[r2SCAN meta-GGA] hexagonal thulium iron silicide (TmFe3Si2) (No. 191), (10-10) facet: surface energy = 2.09 J/m2
[the study of a defect in HSE06 (with r2SCAN+rVV10's lattice and size correction)] triclinic Sr3La(CN2)2F5 (No. 1), Y substituting for Sr: HSE06 donor transition level of the dopant below the conduction-band minimum = 1.01 eV, acceptor transition level of the defect above the valence band maximum (HSE06) = 4.05 eV, deepest defect level from the nearest band edge (HSE06) = 1.01 eV
[r2SCAN meta-GGA] (0001)-oriented C14 HfAl2 surface (No. 194) (remark: on the Hf side of (0001), with the saddle 0.68 eV below the gas): r2SCAN E_act for surface dissociation of H2O (gas-phase initial state) = 0.00 eV
[r2SCAN meta-GGA] BaPdIn2Ge (I4mm): E_f = -0.65 eV per atom
[r2SCAN meta-GGA] monoclinic Nb-W-Mo compound Nb2W5Mo5 (No. 12): net spin moment = 0.00 μB per atom
[B3LYP] monoclinic calcium magnesium mercury oxide (CaMg7Hg8O16) (No. 12): V/N = 14.3 A^3/atom
[r2SCAN+rVV10] monoclinic rubidium gallium selenide (RbGaSe3) (No. 14): shear modulus of elasticity = 5 GPa, Young modulus = 14 GPa
[band alignment in G0W0 (on r2SCAN's bands)] (100)-oriented monoclinic GeSe3 surface (No. 11) (remark: about 0.5 eV more on a face of like energy; the crystal distorts in a learned potential): ionization energy (G0W0) = 4.89 eV, E_vac − E_CBM (G_0W_0) = 4.39 eV, hole driving force for water oxidation (G0W0, pH 7) = -0.36 eV
[r2SCAN meta-GGA] cubic terbium tin oxide (Tb2Sn2O7) (No. 227): compression modulus = 189 GPa
[r2SCAN meta-GGA] (001)-oriented monoclinic CuAlP2S6 surface (No. 14): ionization potential = 6.21 eV
[GGA-PBEsol] Zr5Sb4 (P63/mcm): shear modulus of elasticity = 57 GPa, Young modulus = 148 GPa
[r2SCAN meta-GGA] ErPdIn (P-62m), (11-21) surface: E_ads(H) from r2SCAN = -0.649 eV, r2SCAN Ead(CO) = -1.34 eV, atomic hydrogen adsorption energy minus CO adsorption energy from the r²SCAN meta-GGA = 0.69 eV
[r2SCAN+rVV10] orthorhombic tantalum nickel telluride (TaNiTe5) (No. 63): net spin moment = 0.00 μB per atom
[r2SCAN meta-GGA] tetragonal Y-Mg-Ga compound YMg4Ga2 (No. 136): E_f = -0.28 eV per atom
[r2SCAN meta-GGA] (001)-oriented tetragonal Ca2LaGeN surface (No. 123): surface energy = 0.93 J/m2
[r2SCAN+rVV10] LaEuMg4 (F-43m): calculated E_gap = 0.00 eV